Simulation summary

When aqueous acid attack by H₃O⁺ on cluster-modeled InAs (In(OH)₂(H₂O)-AsH₂) with hydrolytic In-As bond rupture (explicit solvation by 6 extra waters, 1 molar etchant, hydrolytic mechanism) is calculated with ωB97M-V/SMD//B3LYP-D4 (remark: this method missed its lab check; the change with temperature is unreliable; the metal has fewer neighbors than in many solids, so may react far more easily than its film; the metal may hold too few waters; ωB97M-V's barriers on metals are below measured ones), the maximum Gibbs energy rise from the reactants or any minimum to a later transition state at 80 °C is 95.2 kJ mol⁻¹, the log10 of the reaction rate per bond in 1/s from the Eyring equation at 80 °C with 1 M etchant is -1.2, the maximum Gibbs energy rise from the reactants or any minimum to a later transition state at 160 °C is 96.3 kJ mol⁻¹ and the log10 of the reaction rate per bond in 1/s from the Eyring equation at 160 °C with 1 M etchant is 1.3.
When the reaction [Cr(C₂H₄NO₂)(H₂O)₄]²⁺ ⇌ [Cr(C₂H₄NO₂)(OH)(H₂O)₃]⁺ + H⁺ in aqueous solution (ligand, in any protonation state: glycinate) is calculated with LC-ωPBE-D3(BJ)/SMD//B3LYP-D4 with no outer waters and a literature proton hydration energy (remark: the same calculation in ωB97M-V/SMD missed its lab check; the method's mean absolute error on like measurements is 4.1 log units), the acidity constant pK_a at 25 °C is 2.3.
When an O atom (bonded to 1 In, 1 Ga and 1 Zn; 3.73 Å from the defect) at an O vacancy (charge +2; the missing O was bonded to 1 In, 2 Ga and 1 Zn; nearest metals Ga at 2.1 Å, Ga at 2.3 Å, In at 2.7 Å, Ga at 3.0 Å and Zn at 3.0 Å) in a-In–Ga–Zn–O with cation ratio In:Ga:Zn = 2:1:1 is calculated with r2SCAN (remark: such values missed their lab check; a learned potential made the glass; includes a lasting rearrangement of the glass), the nuclear quadrupole coupling constant C_Q of ¹⁷O is 4.86 MHz and the asymmetry parameter η of the electric field gradient tensor is 0.48.
We ran harmonic transition-state theory on rev-vdW-DF2 on decomposition of adsorbed SiH₂(CH₃)₂ to adsorbed SiH₂CH₃ and adsorbed CH₃ on the W(110) surface (remark: this method missed its lab check on barriers; it probably has a faster way to split) and found that its log10 of the forward rate constant in s⁻¹ at 200 °C is 8.6, its log10 of the forward rate constant in s⁻¹ at 300 °C is 9.4, its log10 of the forward rate constant in s⁻¹ at 400 °C is 9.9, its lg(k_rev/s⁻¹) at 300 °C, site-normalised, unit coverages is 3.8 and its log10 of the reaction probability per gas-surface collision at 300 °C is 0.0.
When a near-interface V_O–H defect in the m-HfO₂(001)/a-SiO₂ stack (0.2 Å inside the m-HfO₂ layer, measured from interface 1) is calculated with HISS (remark: one site in one model; the passivant doesn't stay bonded at the defect; the defect moves or rebonds away from this site; includes a wider rearrangement of the stack; its depth differs with its charge; the same calculation in HSE06 missed its lab check), the (+3/+1) charge transition level above the VBM of monoclinic HfO₂ is 4.12 eV.
We ran DD-r²SCAN on the point defect Cd_Ge in tetragonal germanium oxide (spin magnetic moments of 2 and 1 μB in charge states 0 and -1, respectively) (remark: such values missed their lab check) and found that its vertical emission energy for radiative electron capture at charge state 0 is 3.03 eV, its E_abs for electron photoemission to the conduction band from q = -1 (vertical) is 4.50 eV, its vertical emission energy for recombination of a valence band hole with the defect in charge state -1 is 0.50 eV and its vertical absorption energy for exciting a valence band electron to the defect at charge 0 is 1.97 eV.
We ran ωB97M-V//r²SCAN+rVV10 on the ligand transfer F* + GaCl3 → Cl* + GaFCl2, which hands Cl to a top In atom (originally bonded to 3 O and 3 F) on bixbyite-structure In₂O₃(111) fluorinated to 3.4 F per nm² (1.78 nm² surface cell) (remark: r2SCAN+rVV10 missed its lab check on barriers; a higher saddle may lie on the way; a more strongly bound state lies off this path; the reagent may bind far more strongly at the surface's O) and found that its overall activation energy with desorption included, taken as the largest climb from any state to a later one is 2.31 eV.
We ran r²SCAN on r²SCAN+rVV10 geometries on the reaction Zr-O + H2 → Zr-H + H-O of one molecule with one Zr-O bond in amorphous Zr2Al2O7 (at one 2.16 Å bond picked as typical, with the attacked Zr bonded to 6 O, and the leaving O to 1 Al and 2 Zr at angles of 117° and 125° to the bond) (remark: not checked against measurements; a learned potential made the glass; the search is unsure in glasses with a metal) and found that its E(pre-reaction complex) − E(empty glass) − E(free molecule) is 0.96 eV.
We ran HSE06-D3(BJ)//r²SCAN+rVV10 with a CCSD(T) cluster correction on the etch step (*O)3SiH + HF(g) + H2O(g) → (*O)2SiHF + *OH + H2O(g) (HF breaking the Si-O back bond, with H2O as the proton's relay) on α-cristobalite SiO₂(101) surface with 4.9 Si-H groups per nm² (1.63 nm² surface cell) (remark: not checked against measurements) and found that its co-adsorption energy of the two reactant molecules (negative if bound) is -0.69 eV, its energy of the separated products relative to the separated reactants is 0.14 eV and its reaction energy before product desorption (relative to isolated reactants) is -0.30 eV.
When a V_P-Si_In pair in zincblende indium(III) phosphide (charge +1, spin 1/2, about Cs symmetry, nucleus: P with 1 Si at 2.28 Å and 3 In at 2.61 to 2.62 Å, 2.28 Å from the atom with the most spin, mean of 3 alike) is calculated with PBEsol on HSE06 geometries, the Voronoi atomic spin population ρ is 0.058 electrons.
We ran rev-vdW-DF2 on SiH₃SiH₂ on Si-terminated Mo₃Si(110) with 4.4 Cl atoms per nm² preadsorbed (surface cell area 1.35 nm²) (remark: the layer rearranges into a higher form than its reference, and a lower one may exist; an adsorbate has partly split; an adsorbed state may be short-lived) and found that its shortest Si_ads–Si_surf distance is 2.31 Å, its minimum bond length from adsorbed-species silicon to surface molybdenum is 2.52 Å, its minimum bond length from adsorbed-species hydrogen to surface molybdenum is 1.81 Å, its length of the longest Si-H bond within the adsorbed species is 1.72 Å and its Si–Si bond length in the adsorbate is 2.70 Å.
We ran r²SCAN+rVV10 on the etch step (*N)2Si(OH)2 + H2O(g) → (*N)Si(OH)3 + *NH (H2O breaking the Si-N back bond, with a neighbouring group of the surface as the proton's relay; once the site has reacted with 1 H2O; the site also has a dative bond to *NH2) on (0001) surface of β-Si₃N₄ terminated by OH (6.0 nm⁻²) and NH (6.0 nm⁻²) (1.50 nm² surface cell) (remark: one edge is a state of the slab's back; the surface is metastable, as it has a lower form) and found that its vacuum-referenced highest occupied eigenvalue of the slab prior to the step is -6.43 eV and its slab LUMO energy vs. vacuum before the reaction step is -1.81 eV.
When the reaction Cu(iPr-amd)* → Cu(CH3CH(CH2)NC(CH3)NCH(CH3)CH3)* + H* on Al-terminated θ-CuAl2(001) precovered with 0.5 iPr-amd per nm² (1.83 nm² cell, iPr-amd: N,N'-diisopropylacetamidinate) is calculated with harmonic transition-state theory on r²SCAN+rVV10//rev-vdW-DF2 (remark: the same calculation in rev-vdW-DF2 missed its lab check on clean surfaces' barriers; the surface itself rearranges; may be too fast, as any rise to the separated fragments isn't counted), the log10 of the forward rate constant in s⁻¹ at 200 °C is -2.0, the log10 of the forward rate constant in s⁻¹ at 300 °C is 0.4, the log10 of the forward rate constant in s⁻¹ at 400 °C is 2.2 and the log₁₀ of the reaction probability per gas-surface collision at 300 °C, without blocking by the layer is 0.0.
When the point defect Co_Ti in tetragonal strontium titanium oxide [I4/mcm] (charge +1, spin 1, about C1 symmetry, nucleus: O with 1 Co at 1.86 Å, 1 Ti at 2.11 Å and 3 Sr at 2.65 to 2.75 Å, 1.86 Å from the atom with the most spin) is calculated with DD-PBE0 on HSE06 geometries (remark: a lower, rearranged state exists; some of the distortion may be the host's own), the isotropic hyperfine parameter a for ¹⁷O is -2.71 MHz, the ¹⁷O anisotropic HFCC A_aniso (A∥ = A_iso + 2A_aniso) is 7.69 MHz, the ¹⁷O nuclear quadrupole coupling e²Qq/h is -9.87 MHz and the Voronoi atomic spin population ρ is -0.075 electrons.
We ran PBEsol on wurtzite-type Zn₀.₆₇Mg₀.₃₃O containing Al at 4.17% of cation sites and charge-balancing cation vacancies at 2.08% of cation sites (0 GPa, one Zn₂₉Mg₁₆Al₂O₄₈ quasirandom supercell, spatially uniform +P to −P switching through P6_3/mmc) (remark: not checked against measurements) and found that its switching barrier Eb is 45.9 meV per formula unit and its energy of the switched state relative to the initial state, with the dopant sites unchanged is -1.9 meV per formula unit.
When an In atom (bonded to 5 O; 2.98 Å from the defect) at interstitial H (charge -1; as a hydroxyl; nearest metals In at 2.6 Å, In at 2.7 Å, In at 2.7 Å, In at 3.0 Å and In at 3.1 Å) in amorphous In-Ga-Zn oxide (In:Ga:Zn = 4:1:1) is calculated with LAK on r²SCAN geometries (remark: such values missed their lab check, which had only other elements; a learned potential made the glass; it may ionize in a larger cell; metals trap two of the electrons, and in HSE06 such forms are almost never as stable as charge +1), the ¹¹⁵In quadrupole coupling C_Q (eQV_zz/h) is -173 MHz.